Simulation summary

1. orthorhombic Sr₂IrPtGa₄ (Amm2, no. 38): DFT-HSE06 density of states N(E) averaged over approximately EF ± 0.2 eV 0.317 states/eV per atom
2. tetragonal LaY₃Ag₄O₄ (I4mm, no. 107): DFT-HSE06 density of states N(E) averaged over approximately EF ± 0.4 eV 0.173 states/eV per atom
3. tetragonal Fe₃GeO₄ (I4̄2m, no. 121), at p = 1.5 GPa: DFT-PBEsol (remark: not the ground state) net spin moment 1.50 μB per atom
4. orthorhombic TiBr₂Cl (Amm2, no. 38), -1% equibiaxial strain in (100): PBEsol+DMFT long-time d-shell moment in the paramagnet (maximum over sites) 0.546 μ_B, largest instantaneous d-shell magnetic moment 1.440 μ_B, quasiparticle mass enhancement 1/Z 1.652
5. TiVB2 (Pmc21), at 15 GPa: BEEF-vdW density of states N(E) averaged over approximately EF ± 0.2 eV 0.421 states/eV per atom
6. orthorhombic Hf₂TiVO₈ (Pmmm, no. 47): SOGGA (remark: doubtful: it includes the strain energy of another functional's geometry) relative energy vs. Imm2 ordering 14.10 meV/atom
7. rhombohedral TiMnO₃ (R3c, no. 161), at p = 7.5 GPa: DFT-r2SCAN net spin moment 0.00 μB per atom
8. tetragonal Pt₅NiP (P4/mmm, no. 123): PET-OMat-S (machine-learned potential) bulk modulus 215 GPa
9. orthorhombic Ca₃EuNi₄Ge₃ (Cmcm, no. 63): PBE+U net spin moment 0.64 μB per atom
10. tetragonal ordered BaAg₂In₁.₅Ga₀.₅ (P4̄m2, no. 115), ε_[110] = -1%, uniaxial: MACE-MPA-0 (machine-learned potential) cell volume per atom 27.2 Å3/atom
11. Na2InH5 (P4/mmm): DFT-PBEsol conduction-band effective mass 0.37 m_e
12. Sn10SSeTe8 (C2/m): PET-OMat-S (machine-learned potential) cell volume per atom 31.7 Å3/atom
13. CdHgSe2 (Imma): vdW-DF-C09 density of states N(E) averaged over approximately EF ± 0.4 eV 0.229 states/eV per atom
14. trigonal ordered In₀.₅Sc₀.₅N (P3̄m1, no. 164), in the unit cell of GaScN₂: r²SCANh computed Eg (direct) 3.007 eV
15. tetragonal ordered CuCl₀.₅I₀.₂₅Br₀.₂₅ (I4̄, no. 82): DFT (LDA) formation energy from the elements -0.41 eV atom⁻¹
16. tetragonal NiAu₃In (I4mm, no. 107): DFT-r2SCAN cell volume per atom 16.9 Å3/atom
17. triclinic C₁₀H₁₆N₂S₂ (P1̄, no. 2), at p = 1 GPa: HSE06+BSE binding energy of the first direct exciton 1.077 eV, E_opt (first bright exciton) 2.855 eV
18. orthorhombic LaRu₂Si (Cmcm, no. 63): PET-MAD-S 1.6 (machine-learned potential) (remark: without LO-TO splitting) ω_max(Γ) 343 cm-1
19. orthorhombic Cd₃STe₂ (Imm2, no. 44): DFT-HSE06 computed Eg (direct) 1.461 eV
20. orthorhombic ordered Mg₀.₂Cd₀.₄Hg₀.₄Se (Imm2, no. 44): DFT-HSE06 computed band gap Eg 1.00 eV
21. Ag3SiTe4 (Pmn21): DFT-HSE06 (remark: doubtful: it includes the strain energy of another functional's geometry) formation energy from the elements -0.13 eV atom⁻¹
22. Cs₂AgBiBr₆ double perovskite: DFT-PBEsol cell volume per atom 35.0 Å3/atom
23. C40 CrSi2 (P6222), -1% uniaxial strain along [0001]: SevenNet-l3i5 (machine-learned potential) lowest optical-branch frequency at the BZ center (negative for an imaginary mode) 117.5 cm-1
24. monoclinic MnS₆F₂ (C2/m, no. 12), -1.2% equibiaxial strain in (010): rev-vdW-DF2 cell volume per atom 18.3 Å3/atom